1. perovskite (CaTiO$_3$)_8 containing 1 Ti-site Mg and 2 Ca-site La, most favorable arrangement found, cell and ions relaxed, space group P1, referred to pseudo-cubic axes a ≤ b ≤ c: PBEsol (remark: not checked against measurements; the perovskite cell's tilts and polarity may come from its cation order) average cation–anion–cation bond angle between linked octahedra 154.2 degrees, maximum angular distortion of the unit cell from 90° 0.8 degrees
2. model SiOCH: methylated a-SiO$_2$, 2.8 Si-CH$_3$ nm⁻², 1.4 OH nm⁻², (tert-butylimido)tris(dimethylamido)tantalum adsorbed, in-plane cell area 1.45 nm²: optB88-vdW//r2SCAN+rVV10 (remark: not checked against measurements; one patch of a glass that a learned potential made; the slab may have a lower form) molecular adsorption energy (negative if bound) -1.28 eV
3. Ge–O hydrolysis (cluster: GeCl(OH)$_2$-OGeH$_3$, model for: GeO$_2$, reagent and solvent: water), associative mechanism, in pure water, 3 extra water molecules treated explicitly: LC-ωPBE-D3(BJ)/SMD//B3LYP-D4 (remark: this method missed its lab check; in ωB97M-V/SMD it lies below a neighboring minimum, so is no barrier from that side) relative Gibbs energy of TS2 (hydrogen transfer, 25 °C, separated reactants as zero) 22.5 kJ mol⁻¹, Gibbs free energy of TS3 (H transfer) relative to the separated reactants at 25 °C 14.2 kJ mol⁻¹
4. cubic silicon (space group Fd-3m), (100) cleavage through a layer of substitutional Ge on Si sites, Ge coverage 1.69 atoms nm⁻² or 1 per 4 primitive 1×1 cells, no net cell charge, cleavage through a 1.36 Å interlayer gap: r2SCAN (remark: not checked against measurements) E$_{seg}$ per Ge atom (bulk → relaxed cleavage surface, negative values weaken cohesion) -0.36 eV, relative change in relaxed W$_{sep}$ vs. the pure crystal -3.3 %, relaxed cleavage energy (sum over both faces) 2.83 J/m²
5. an isolated pair of neutral Ca atoms, lowest electronic state found, spin-unrestricted: scalar-relativistic r2SCAN net unpaired electron count at an internuclear distance of 2 Å 2, net unpaired electron count at an internuclear distance of 2.2 Å 2, net unpaired electron count at an internuclear distance of 2.4 Å 2, net unpaired electron count at an internuclear distance of 2.6 Å 2, net unpaired electron count at an internuclear distance of 3.5 Å 0.00, net unpaired electron count at an internuclear distance of 3.75 Å 0.00
6. isolated HfO$_2$(111) slab of 5 cation planes built from the cubic P-43m phase, at +1.5% biaxial strain, bare, held to its symmetry: LDA on r2SCAN+rVV10 geometries (remark: not checked against measurements) total energy of the uncleaved crystal at matching strain relative to that of undeformed monoclinic bulk (space group P21/c) 153.8 meV per cation
7. cubic iridium (space group Fm-3m), sheared along [-1-12] on (111), cell otherwise free to relax: r2SCAN (remark: past the first instability in r2SCAN) elastic strain energy per atom at a shear strain of 17.5% 275.0 meV atom⁻¹, elastic strain energy per atom at a shear strain of 19.1% 318.2 meV atom⁻¹, elastic strain energy per atom at a shear strain of 21% 368.8 meV atom⁻¹, elastic strain energy per atom at a shear strain of 24.5% 460.3 meV atom⁻¹
8. 4H-silicon carbide (space group P6$_3$mc), C self-interstitial, total spin moment of 2 μB in the 0 charge state and 1 μB in the -1 charge state, with a metastable structure in the 0 charge state: HISS (remark: such values missed their lab check) full width at half maximum of the emission band at 0 K for hole capture at charge -1 0.52 eV
9. cubic titanium mononitride (space group Fm-3m), B bound to the N vacancy: PBEsol on rescaled r2SCAN geometries (remark: not checked against measurements) log₁₀ c$_v$ for 50% B trapping at 100 °C (c$_v$ in vacancies per host atom) -63.9, log₁₀ c$_v$ for 50% B trapping at 400 °C (c$_v$ in vacancies per host atom) -35.2, log₁₀ c$_v$ for 50% B trapping at 800 °C (c$_v$ in vacancies per host atom) -21.9
10. B2 nickel monoaluminide (space group Pm-3m), Al-on-Ni antisite: PBEsol (remark: not checked against measurements) principal value of the isotropic elastic dipole tensor, P (positive = expansive) 7.4 eV
11. C (space group Fd-3m), vacancy of C next to interstitial H, charge -1, C3v symmetry, local vibrational mode: the 2nd highest of 2, a bend or wag of H across its bond to C, 2-fold degenerate: r2SCAN fraction of the mode's kinetic energy localized on the defect's H atom 0.62, kinetic energy distribution (KED) fraction for one carbon atom 1.07 Å from the defect's hydrogen 0.13, squared amplitude of the normalized mass-weighted eigenvector on a nearby C atom (larger value of 2 such atoms) 0.06, modal KE fraction (nearby C, lower value of 2) 0.05
12. cubic tantalum metal (space group Im-3m), Cu interstitial migration: optB86b-vdW on r2SCAN geometries (remark: the same calculation in r2SCAN missed its lab check) maximum saddle-point energy along the path, referenced to the guest atom on a substitutional site 3.03 eV
13. ZrF4 (space group P21/c): RPBE//rev-vdW-DF2 (remark: not checked against measurements) harmonic formation free energy at 200 °C relative to solid Zr and gaseous F$_2$ at 1 bar -3.202 eV per atom, harmonic formation free energy at 300 °C relative to solid Zr and gaseous F$_2$ at 1 bar -3.135 eV per atom, harmonic formation free energy at 400 °C relative to solid Zr and gaseous F$_2$ at 1 bar -3.068 eV per atom
14. monoclinic IGZO (space group P2/m), defect pair of N substituting for O and Sn substituting for In, chemically ordered cations, lowest-energy relaxed structure in each charge state: DD-r2SCAN (remark: the pair may not be bound; the supercell may bias an open shell's anisotropy; not checked against measurements) dE_f/dε_∥ ((001) biaxial strain, tension positive, charge state +1, E$_F$ = E$_{VBM}$) 99 meV/%, formation energy strain slope, uniaxial tension ∥ [100], q = +1, E$_F$ − E$_{VBM}$ = 0 13 meV/%
15. La–Ga co-doped polar o-phase ZrO$_2$ (Pca2_1) with La on 6.25% and Ga on 6.25% of cation sites, compensated by vacancies on 3.12% of O sites, mechanically free, single Zr$_{28}$La$_2$Ga$_2$O$_{62}$ SQS, monodomain, long axis as 1, polarization as 3, sign of P taken from the fluorite reference: r2SCAN+rVV10 (remark: not checked against measurements; the polar phase is strongly distorted) elastic stiffness C$_{44}$ 50 GPa, elastic stiffness C$_{55}$ 43 GPa, elastic stiffness C$_{66}$ 63 GPa
16. Sn in place of Ti at the 180° domain wall on (100) in tetragonal PbTiO3, with a and b clamped to SrTiO3, charge 0, defect at (0.5, 0.5, 0.5) of the non-polar parent's cell, one defect per 65 Å² of wall: LDA on r2SCAN+rVV10 geometries (remark: not checked against measurements) defect-to-DW binding energy (positive means attraction) 0.111 eV, energy difference between the two domains (absolute value) 0.002 eV
17. the gas-phase reaction CH3NCH2 → CH2NCH2 + H: a collision-limit estimate on ωB97M(2)//PBE0-D3(BJ) with Lindemann falloff (remark: not checked against measurements) log10 of an upper bound on the rate constant in s⁻¹ at 300 °C, in 100 Pa of N$_2$ -17.5
18. bare zinc-blende ZnS(110), recoil ejection of S from the surface, S atom 0.01 Å below the topmost atom, with 3 S-Zn bonds to the surface, 7.819 eV recoil along the outward surface normal, 1.22 nm² cell, 0 K, single trajectory: r2SCAN molecular dynamics potential energy change at 105.14 fs 6.70 eV
19. C interstitial at the asymmetric 22° (10 -9 -1 7)/(5 -11 6 7) grain boundary in hcp Ru, MLIP stability rank 20/101 (rank 1 most stable), solute coverage 0.84 atoms/nm²: r2SCAN + Landauer transport (remark: this method missed its lab check on pure metals' clean boundaries) change in specific resistance relative to the clean grain boundary 0.003 fΩ m², areal resistance 0.665 fΩ m², electron reflection coefficient R (mean), (10 -9 -1 7) side incidence 50.8 %, electron reflection coefficient R (mean), (5 -11 6 7) side incidence 52.0 %, Landauer G/A 0.7726 ×10¹⁵ S/m²
20. surface step AlH$_3$* + CuCl* → AlH$_3$Cl* + Cu* on the aluminum-terminated (001) face of θ-CuAl$_2$: r2SCAN+rVV10//rev-vdW-DF2 (remark: this method puts whole depositions too far uphill; the surface itself rearranges) ΔE$_{rxn}$ (species adsorbed separately) -0.35 eV
21. the gas-phase dissociative ionization e⁻ + YH(OMe)2 → YH(OMe) + OCH3⁺ (rearranged) + 2 e⁻: r2SCAN-D4//ωB97X-D3(BJ) (remark: not checked against measurements) thermodynamic energy threshold E$_{thr}$ at 0 K 12.13 eV
22. hexagonal gallium(III) nitride, Ni substituting for Ga, neutral defect with 3 unpaired electrons, concentration 1 × 10²⁰ cm⁻³, directionally averaged: HSE06 (partly with r2SCAN force constants) + T-matrix and Boltzmann transport (remark: the same calculation in r2SCAN missed its lab check; leaves out scattering by the defect's spin or reorientation) lattice thermal conductivity κ$_L$ at 300 K in the mass-only approximation for defect scattering 227 W/m·K, lattice thermal conductivity at 300 K with defect scattering from force-constant changes only 219 W/m·K
23. orthorhombic SrZn$_5$ (space group Pnma), r²SCAN geometry, b < c < a setting: r2SCAN areal ballistic conductance for transport normal to the (111) plane 0.385 ×10¹⁵ S/m²
24. gas-phase reaction Ga(NEt2)3 + H2O → Ga(NEt2)2(OH) + HNEt2: ωB97M-V//PBE0-D3(BJ) (remark: not checked against measurements; the saddle lies below the separated products; the reactants first form a complex; the barrier from the reactants' complex may be much higher) one-step barrier height in enthalpy at 298 K with respect to the free reactants -27.2 kJ mol⁻¹, single-step Gibbs energy of the transition state relative to separated reactants at 298 K and 1 bar 23 kJ mol⁻¹, single-step Gibbs energy of the transition state relative to separated reactants at 500 K and 1 bar 56 kJ mol⁻¹, single-step Gibbs energy of the transition state relative to separated reactants at 700 K and 1 bar 89 kJ mol⁻¹